Simulation summary

formula, case, functional, remark, result
Al(Me-amd)(CH3)2* on mixed Al/Ir-terminated IrAl(110), "Me-amd: N,N'-dimethylacetamidinate", rev-vdW-DF2, this method missed its lab check on binding energies, "ΔG_ads (harmonic approximation, 200 °C, 10 Pa) -0.26 eV; ΔG_ads (harmonic approximation, 300 °C, 10 Pa) 0.08 eV"
SiCl4 adsorbate on the Si-terminated (021) surface of ZrSi2 (axis setting c < a < b), -, rev-vdW-DF2, this method missed its lab check on binding energies, "ΔG_ads (harmonic approximation, 200 °C, 10 Pa) 0.81 eV; ΔG_ads (harmonic approximation, 300 °C, 10 Pa) 1.04 eV; ΔG_ads (harmonic approximation, 400 °C, 10 Pa) 1.27 eV"
c-CH2CH2CH2CHCH/Ir(100), -, RPBE//rev-vdW-DF2, the same calculation in rev-vdW-DF2 missed its lab check on binding energies, "ΔG_ads (harmonic approximation, 200 °C, 10 Pa) 0.77 eV; ΔG_ads (harmonic approximation, 300 °C, 10 Pa) 1.05 eV; ΔG_ads (harmonic approximation, 400 °C, 10 Pa) 1.32 eV"
HCHO on the mixed aluminum/ruthenium-terminated RuAl (110) surface, -, optB88-vdW//rev-vdW-DF2, the same calculation in rev-vdW-DF2 missed its lab check on binding energies, "ΔG_ads (harmonic approximation, 200 °C, 10 Pa) -0.37 eV; ΔG_ads (harmonic approximation, 300 °C, 10 Pa) -0.10 eV; ΔG_ads (harmonic approximation, 400 °C, 10 Pa) 0.16 eV"
atomic Cl adsorbed on Al-terminated NiAl(100), -, r²SCAN+rVV10//rev-vdW-DF2, the same calculation in rev-vdW-DF2 missed its lab check on binding energies, "ΔG_ads (harmonic approximation, 200 °C, 10 Pa) -3.46 eV; ΔG_ads (harmonic approximation, 300 °C, 10 Pa) -3.26 eV; ΔG_ads (harmonic approximation, 400 °C, 10 Pa) -3.05 eV"
Al(dmap)I2 adsorbed on Al/Cu-terminated θ-CuAl2(101), dmap: 1-dimethylamino-2-propoxide, r²SCAN+rVV10//rev-vdW-DF2, "the same calculation in rev-vdW-DF2 missed its lab check on binding energies; some starts fell apart, so it may be short-lived", "ΔG_ads (harmonic approximation, 200 °C, 10 Pa) -0.25 eV; ΔG_ads (harmonic approximation, 300 °C, 10 Pa) 0.05 eV; ΔG_ads (harmonic approximation, 400 °C, 10 Pa) 0.34 eV"
Sc(Me-amd)3 adsorbed on Sc/Si-terminated ScSi(010) (axes c < a < b), "Me-amd: N,N'-dimethylacetamidinate", r²SCAN+rVV10//rev-vdW-DF2, the same calculation in rev-vdW-DF2 missed its lab check on binding energies, "ΔG_ads (harmonic approximation, 200 °C, 10 Pa) -2.32 eV; ΔG_ads (harmonic approximation, 300 °C, 10 Pa) -1.93 eV; ΔG_ads (harmonic approximation, 400 °C, 10 Pa) -1.54 eV"
CH3NC(CH3)NCH2 on the mixed cobalt/silicon-terminated CoSi2 (110) surface, -, optB88-vdW//rev-vdW-DF2, the same calculation in rev-vdW-DF2 missed its lab check on binding energies, "ΔG_ads (harmonic approximation, 200 °C, 10 Pa) -1.85 eV; ΔG_ads (harmonic approximation, 300 °C, 10 Pa) -1.54 eV; ΔG_ads (harmonic approximation, 400 °C, 10 Pa) -1.23 eV"
CHCCHCHCHO adsorbed on Pt(111), -, r²SCAN+rVV10//rev-vdW-DF2, the same calculation in rev-vdW-DF2 missed its lab check on binding energies, "ΔG_ads (harmonic approximation, 200 °C, 10 Pa) -2.41 eV; ΔG_ads (harmonic approximation, 300 °C, 10 Pa) -2.08 eV; ΔG_ads (harmonic approximation, 400 °C, 10 Pa) -1.76 eV"
Al(N(CH3)2)Cl2 adsorbed on Al/Cu-terminated η2-CuAl(001) (axes b < c < a), -, optB88-vdW//rev-vdW-DF2, the same calculation in rev-vdW-DF2 missed its lab check on binding energies, "ΔG_ads (harmonic approximation, 200 °C, 10 Pa) -1.30 eV; ΔG_ads (harmonic approximation, 300 °C, 10 Pa) -1.02 eV; ΔG_ads (harmonic approximation, 400 °C, 10 Pa) -0.73 eV"
Co(acac)2 on the Al/Co-terminated CoAl(110) surface, acac: acetylacetonate, optB88-vdW//rev-vdW-DF2, the same calculation in rev-vdW-DF2 missed its lab check on binding energies; the program warned about an electronic state, "ΔG_ads (harmonic approximation, 200 °C, 10 Pa) -1.29 eV; ΔG_ads (harmonic approximation, 300 °C, 10 Pa) -0.90 eV; ΔG_ads (harmonic approximation, 400 °C, 10 Pa) -0.52 eV"
Hacac on Rh(100), Hacac: acetylacetone (enol), r²SCAN+rVV10//rev-vdW-DF2, the same calculation in rev-vdW-DF2 missed its lab check on binding energies, "ΔG_ads (harmonic approximation, 200 °C, 10 Pa) -1.14 eV; ΔG_ads (harmonic approximation, 300 °C, 10 Pa) -0.83 eV; ΔG_ads (harmonic approximation, 400 °C, 10 Pa) -0.52 eV"